Simulation summary

Calculations on BaMgSnTe3 (P21/m) with r2SCAN+rVV10 yield a m*<sub>h</sub>,b of 0.32 m_0, a hole band mass in a direction inclined at 2° to [100] of 0.50 m_0 and a hole effective mass at 2° from the normal to the ab plane of 11 m_0. With r²SCAN, we obtain for Na2CuMgCl5 (Cmc21) a hole effective mass along a of 3.3 m_0 and a m<sub>h</sub>* (∥ c) of 6.9 m_0. Calculations on CsKZnH<sub>4</sub> (cesium potassium zinc hydride) (Cmcm, orthorhombic) with r²SCAN yield a hole effective mass along a of 0.73 m_0, a m<sub>h</sub>* (∥ c) of 1.7 m_0 and a m*<sub>h</sub>,b of 7.2 m_0. Calculations on KZnMoF<sub>6</sub> (potassium zinc molybdenum fluoride) (Imma, orthorhombic) with r2SCAN+U yield a m<sub>h</sub>* (∥ c) of 23 m_0, a hole effective mass along a of 35 m_0 and a m*<sub>h</sub>,b of 46 m_0. Calculations on RbK2Tl2Cl5 (Immm) with r2SCAN+rVV10 yield a m*<sub>h</sub>,b of 0.40 m_0 and a hole effective mass along a of 1.9 m_0. Calculations on Cu<sub>2</sub>ZrSe<sub>2</sub>S (C2/m, monoclinic) with r²SCAN yield a m*<sub>h</sub>,b of 0.28 m_0, an effective hole mass 34° away from the [101] direction of 2.0 m_0 and an effective hole mass 16° away from the [10−1] direction of 3.1 m_0. Calculations on Rb2LiRuBr6 (C2/m) with r2SCAN+rVV10 yield a m*<sub>h</sub>,b of 3.5 m_0, a hole effective mass at 2° from the normal to the ab plane of 4.6 m_0 and a hole band mass in a direction inclined at 2° to [100] of 9.7 m_0. With r2SCAN+U, we obtain for MnOF (R-3m, rhombohedral) a hole effective mass m<sub>h</sub>* in the (001) plane of 1.6 m_0 and a m<sub>h</sub>* (∥ c) of 12 m_0. With r2SCAN+rVV10, we obtain for Sr3S2Cl2 (C2/m) a m*<sub>h</sub>,b of 1.4 m_0 and a hole effective mass along a of 1.7 m_0. With r²SCAN, we obtain for CdZnTiO<sub>4</sub> (cadmium zinc titanium oxide) (Cmcm, orthorhombic) a hole effective mass along a of 1.1 m_0, a m<sub>h</sub>* (∥ c) of 2.2 m_0 and a m*<sub>h</sub>,b of 3.0 m_0. With r2SCAN+U, we obtain for Sr<sub>4</sub>TiMo<sub>3</sub>O<sub>12</sub> (strontium titanium molybdenum oxide) (P2/m, monoclinic) a hole effective mass along [10−1] of 2.6 m_0, a m*<sub>h</sub>,b of 2.6 m_0 and a hole effective mass along [101] of 17 m_0. Calculations on Ca<sub>3</sub>Mn<sub>2</sub>O<sub>8</sub> (calcium manganese oxide) (R-3m, rhombohedral) with r2SCAN+U yield a hole effective mass m<sub>h</sub>* in the (001) plane of 3.3 m_0.